| formula | space group | system | theory | remark | result |
|---|---|---|---|---|---|
| hexagonal La2O3 | P-3m1 | Ge-N pair (GeLa–NO), charge +3, spin 1/2, on the O site with 4 La at a mean 2.39 Å, about C1 symmetry, nucleus: La with 7 O at 2.39 to 2.75 Å, 5.37 Å from the atom with the most spin | DD-PBE0 on HSE06 geometries | - | net spin on the atom (in its Voronoi cell) 0.001 electrons |
| clean Mo(110) | - | O atom (bonded to N, and to Mo of the surface) of intact adsorbed Co(CO)3(NO), surface coverage 0.89 nm⁻² | r2SCAN ΔSCF on r2SCAN+rVV10 geometries | not checked against measurements | core-level O 1s binding-energy shift (relative to O bonded to N in gaseous Co(CO)3(NO), after adding the adsorbate-free surface's work function) -5.10 eV; initial-state part of the O 1s shift (relative to O bonded to N in gaseous Co(CO)3(NO), after adding the adsorbate-free surface's work function) -2.24 eV; final-state (screening) part of the O 1s shift (relative to O bonded to N in gaseous Co(CO)3(NO), after adding the adsorbate-free surface's work function) -2.86 eV |
| MgZn3Se4 | P-43m | As interstitial (As_i), ordered alloy | HSE | a lower state may be missing; the guest may have taken a host atom's site; the host's gap may be too narrow; this method missed its lab check | transition level above valence band (+3/+1) 0.44 eV; transition level below conduction band (+3/+1) 2.20 eV |
| amorphous Nb2O5 | - | reaction Nb-O + H2S → Nb-SH + H-O of one molecule with one Nb-O bond, mean over 3 typical bonds | r2SCAN+rVV10 | this method missed its lab check on reaction energies; a learned potential made the glass; the search is unsure in glasses with a metal; many such bonds gave no path; at some sites the attacked bond doesn't fully break | reaction energy (from the free gas and the empty glass, negative if favourable) 0.49 eV |
| initially bare wurtzite ZnO(10-10), after adsorbing 4.5 H per nm² | - | removal of one surface atom as H2O(g), 1.34 nm² cell | rev-vdW-DF2//r2SCAN+rVV10 | not checked against measurements; an upper bound | removal energy (at the easiest site found, with any ligands taken from the surface) 0.90 eV |
| H-terminated Si(001)-(2×1) under −3.0% biaxial strain | - | neutral Bi atom on Si's site, cell area 2.22 nm² | r2SCAN+rVV10 | a state is metallic, and so sensitive to the k-mesh | change in the cell's outward dipole (with Bi in the third atomic layer (between the dimer rows), from the slab with Bi in the ninth atomic layer) 0.36 e Å; change in the cell's outward dipole (with Bi in the third atomic layer (under a dimer row), from the slab with Bi in the ninth atomic layer) 0.36 e Å; change in the cell's outward dipole (with Bi in the fourth atomic layer (between the dimer rows), from the slab with Bi in the ninth atomic layer) 0.35 e Å; change in the cell's outward dipole (with Bi in the fourth atomic layer (under a dimer row), from the slab with Bi in the ninth atomic layer) 0.37 e Å; change in the cell's outward dipole (with Bi in the sixth atomic layer, from the slab with Bi in the ninth atomic layer) 0.19 e Å |
| α-quartz SiO2 | - | Zr-Zr pair (ZrSi–ZrSi), overall spin moment 0 μB when the defect charge is 0, 1 μB when it is -1, metastable arrangement when it is 0 | r²SCAN | the same atoms are lower as another defect; the pair isn't bound at some charges | mass-weighted displacement ΔQ between the charge states (0/-1) 4.94 amu^½ Å; largest displacement of an atom between the charge states (0/-1) 0.52 Å |
| gas-phase dissociative electron attachment e⁻ + Hf(OMe)4(PMe3) → Hf(OMe)3(PMe3) + OCH3⁻ | - | - | PBE0-D3(BJ)//ωB97X-D3(BJ) | not checked against measurements | thermochemical threshold energy at 0 K 3.40 eV |
| Si2CN4 | Aea2 | Co incorporated on the C sublattice (CoC), μ_Co = 0 eV and μ_C = 0 eV, referenced to the elements | r2SCAN with HSE06 band edges | the host itself is unstable; the chemical potentials are unsure; not converged with the cell's size; an unsure finite-size correction; not checked against measurements | formation energy with Fermi level at valence band top (charge -3) 16.36 eV; formation energy with Fermi level at valence band top (charge -4) 22.84 eV |
| amorphous 4:1:1 indium-gallium-zinc oxide | - | In atom (with a share of the trapped electrons; neighbours O at 2.09, 2.11 and 2.15 Å; nearest metal In at 2.85 Å; 3.78 Å from the defect) at interstitial H (charge -1; as a hydroxyl; nearest metals Ga at 2.4 Å, In at 2.7 Å, In at 2.7 Å, In at 2.9 Å and In at 3.1 Å) | r²SCAN | such values missed their lab check, which had only other elements; a learned potential made the glass; metals trap two of the electrons, and in HSE06 such forms are almost never as stable as charge +1; includes a lasting rearrangement of the glass; the sign means little, as η is near 1 | quadrupole coupling C_Q of ¹¹⁵In -197 MHz; field-gradient asymmetry η 0.91 |
| Ru | Fm-3m | under uniaxial tension along [210], all other stress components relaxed | r²SCAN | past the first instability in r2SCAN | volume change (at 7.5% tensile strain) 3.6 %; volume change (at 10% tensile strain) 4.8 %; volume change (at 12.5% tensile strain) 6.1 %; volume change (at 15% tensile strain) 7.2 %; volume change (at 16.1% tensile strain) 7.5 %; volume change (at 17.5% tensile strain) 7.9 % |
| an extra Co atom in amorphous Ta2O5 | - | Fermi level at mid-gap | r²SCAN | not checked against measurements; a learned potential made the glass | most stable charge state 2 e |
| wurtzite AlN | P63mc | Zn-H pair (Zn_Al–H_i), overall spin moment 0 μB when the defect charge is 0, 1 μB when it is -1, metastable arrangement when it is 0 | HISS | one charge is never the lowest (negative U); one vibration describes it poorly; such values missed their lab check | Huang Rhys factor (charge 0, from the geometry of charge -1) 77; effective phonon energy (charge 0, along the 0/-1 configuration coordinate) 60 meV; effective phonon energy (charge -1, along the 0/-1 configuration coordinate) 49 meV; emission width at 0 K (hole capture at charge -1) 0.49 eV |
| single Sc atom on freestanding 1T-HfSe2 monolayer with one Se vacancy in the top Se layer | - | - | r2SCAN+rVV10 | not checked against measurements; may not be converged | barrier to pass through the sheet from where it lands (from above) 2.14 eV; barrier to pass through the sheet from where it lands (from below) 2.11 eV |
| HfZrO4 | Pc | Ga on Hf's site next to La on Hf's site, polar orthorhombic phase, Hf and Zr in alternate (001) planes, charge -2, atom: O with 1 Ga at 1.91 Å, 1 Zr at 2.04 Å and 1 La at 2.30 Å, 1.9 Å from the defect | HSE06 ΔSCF on r2SCAN geometries | such values missed their lab check | core-level O 1s binding-energy shift (relative to the same site in the perfect crystal) -0.53 eV; core-level O 1s binding-energy shift (relative to the mean over O's sites in the perfect crystal) -0.77 eV |
| Al substituting for Si near the SiO2/Al0.25Ga0.75N interfaces on both polar faces | - | 1.7 Å inside a-SiO2, from interface 1, the metal face (0001) of Al0.25Ga0.75N against SiO2, at a 4-fold O-coordinated site | TASK | one site in one model; involves a charge at which the stack's own anions bond to each other; the same calculation in HSE06 missed its lab check | effective correlation energy U (charge 0) 0.58 eV |
| V2AlC | P63/mmc | Na migration by the vacancy mechanism, on Al's site, paired with a vacancy of Al | RPBE on r2SCAN geometries | not checked against measurements; activation energies built on it missed their lab check | migration barrier (within the (001) plane) 0.74 eV; top of the highest hop in which the guest moves (above the lowest guest-vacancy pair) 0.42 eV |
| Co | P63/mmc | step along the [-12-10] direction, of the type produced by an offcut toward (0001), on the (10-11)-oriented surface, (10-12) vicinal slab, no reconstruction, step height 1 layer, terrace width 5.5 Å, short first interlayer spacing on the terrace, lowest-energy step-edge termination (PBEsol), minimum coordination number 7 at Co | LDA on rescaled PBEsol geometries | the same calculation in r2SCAN+rVV10 missed its lab check; depends on the convention for the terraces' area, here their perpendicular projection | step formation energy per period 287 meV; step formation energy per length 118.2 meV/Å |
| amorphous In-Ga-Zn oxide (In:Ga:Zn = 2:1:2) | - | O atom (bonded to 2 In and 2 Zn; 2.22 Å from the defect) at an O vacancy (charge +2; the missing O was bonded to 3 In and 1 Zn; nearest metals Zn at 2.0 Å, In at 2.2 Å, In at 2.6 Å, Zn at 2.8 Å and In at 3.2 Å) | HSE06 on r2SCAN geometries | such values missed their lab check; a learned potential made the glass | quadrupole coupling C_Q of ¹⁷O -2.57 MHz |
| Si–H bond-breaking reaction of the model silicon cluster Si(SiH3)3-H with water in the aqueous phase | - | model with 6 extra explicit waters, reacting directly in pure water without forming an adduct | ωB97M-V/SMD//B3LYP-D4 | this method missed its lab check; the change with temperature is unreliable | Gibbs energy barrier at 80 °C (largest rise from the reactants or any minimum reached first) 151.2 kJ/mol; log10 of the Eyring rate per bond in s⁻¹ (80 °C, in pure water) -9.5; Gibbs energy barrier at 160 °C (largest rise from the reactants or any minimum reached first) 165.3 kJ/mol; log10 of the Eyring rate per bond in s⁻¹ (160 °C, in pure water) -7.0 |
| amorphous InZnO_x (In/Zn = 2/1) | - | In atom (bonded to 5 O; 3.95 Å from the defect) at interstitial H (charge -1; as H on metal; nearest metals Zn at 1.7 Å, In at 2.1 Å, In at 3.0 Å, Zn at 3.3 Å and In at 3.9 Å) | LAK on r2SCAN geometries | such values missed their lab check, which had only other elements; a learned potential made the glass; usually not the lowest form at this charge | quadrupole coupling C_Q of ¹¹⁵In 171 MHz |
| layered hexagonal (held flat) AlN with Zn on 16.7% of the cation sites and Ti on 16.7% of the cation sites | - | clamped to the wurtzite phase's (0001) plane at -1% biaxial strain, one quasi-random Al32Zn8Ti8N48 cell | r2SCAN+rVV10 | not checked against measurements | lattice constant a 3.132 Å; lattice constant c 4.571 Å |
| amorphous-phase GeSe | - | reaction Ge-Se + NH3 → Ge-NH2 + H-Se of one molecule with one Ge-Se bond, attack on Ge bonded to 2 Se and 2 Ge at one representative 2.4 Å bond, leaving Se bonded to 2 Ge, 96° bond angle at that Se | transition-state theory on r2SCAN+rVV10 | not checked against measurements; a learned potential made the glass; other bonds change too; may be several orders of magnitude too high; the highest of 2 saddles; rough, as the saddle's unstable mode wasn't resolved; the attacked bond doesn't fully break; no tunnelling or back reaction | log10 of the rate per bond in s⁻¹ (in equilibrium with the gas at 1 bar, 25 °C) -22.8 |
| amorphous 3:1:2 indium-gallium-zinc oxide | - | In atom (bonded to 5 O; to 6 O without the defect; 2.55 Å from the defect) at an O vacancy holding two H (charge +2; as one H on metal and a hydroxyl; the missing O was bonded to 4 In; nearest metals In at 2.1 Å, In at 2.3 Å, In at 2.3 Å, In at 2.6 Å and Ga at 3.5 Å) | HSE06 on r2SCAN geometries | such values missed their lab check, which had only other elements; a learned potential made the glass | quadrupole coupling C_Q of ¹¹⁵In 223 MHz |